Computed values

Formula  Space group  Method  Remark  Second-harmonic coefficient (d33) [pm/V]  Second-harmonic coefficient (d31) [pm/V]  Second-harmonic coefficient (d32) [pm/V]
aluminium tetraoxycarbide  Cmc2₁, No. 36  r2SCAN meta-GGA  signs depend on the cell's orientation  -1.28  -0.74  0.07